Simulation summary

ωB97X-D3(BJ) gives a reaction intermediate of PtCl2(CO)2(g) + Si2H6(g) → Pt(SiH3)Cl(CO)2(g) + SiH3Cl(g) (S = 0, has the new Pt–Si bond and the Pt–Cl bond to be cleaved, lacks the other reacting bonds) a Pt-Cl distance (bond that the reaction breaks) of 2.44 Å, a Pt-Cl Mayer bond order (bond that the reaction breaks) of 0.62, a Si-Si distance (bond that the reaction breaks) of 3.39 Å, a Si-Si Mayer bond order (bond that the reaction breaks) of 0.05, a Pt-Si distance (bond that the reaction forms) of 2.37 Å and a Pt-Si Mayer bond order (bond that the reaction forms) of 0.78.